Computed values

DFT (PBEsol) run on MnCrNb2 (P4/mmm), neutral Mn vacancy, 32-atom host supercell, chemical potentials taken from the elemental phases finished: E_f = 2.26 eV
optB88-vdW run on Ti4CSb2, film with its surfaces parallel to the (001) planes, approximately 14 Å thick, indexed in the ordered unit cell, with Hf on the outermost Ti sites finished: density of states within about 0.2 eV of the Fermi energy = 0.703 states/eV per atom
r2SCAN+SOC run on Nb2C (P-3m1), Ag substituting for Nb, 1 in 18 finished: substitution energy E_sub = 3.08 eV
MS-PBEl run on V7Ge (Pm-3), As atom occupying a Ge lattice site, 1 out of 4 (remark: doubtful: it includes the strain energy of another functional's geometry) finished: substitution energy E_sub = -0.43 eV
HISS run on Ni6SiS2 (I4mm), (100) surface plane, thickness t = 3.5 Å finished: WF = 5.00 eV
DFT (LDA) run on Bi8Te3 (C2/m), Sn atom occupying a Bi lattice site (site 4 of 4), 1 out of 24 finished: calculated electronic gap between occupied and empty levels = 0.000 eV
DFT (PBEsol) run on Cd3MgS3Te (Cm), As atom occupying a Te lattice site (next to 3 Cd and 1 Mg), 1 out of 4 finished: substitution energy E_sub = 1.27 eV
hybrid DFT (HSE06) run on Bi2GaLa (P6/mmm), Ge atom occupying a Bi lattice site (next to 4 Bi and 4 La), 1 out of 24 (remark: doubtful) finished: substitution energy E_sub = 0.81 eV
DFT (PBEsol) run on ScIrNiIn (F-43m), neutral Sc-on-Ir antisite, 32-atom cell, from the pure elements finished: E_f = 1.83 eV
DFT (PBEsol) run on GaCo2Y2 (C2/m), Hg atom occupying a Ga lattice site, 1 out of 6 (remark: doubtful) finished: total magnetic moment per cell = 3.187 Bohr magnetons
DFT (PBEsol) run on Al4PAsSb2 (R3m) finished: calculated width of the largest electronic gap close to E_F = 0.488 eV, calculated electronic gap between occupied and empty levels = 0.488 eV
hybrid DFT (HSE06) run on Ge4SSe2Te (Pm), sheet, 1 layer finished: electron affinity χ = 3.12 eV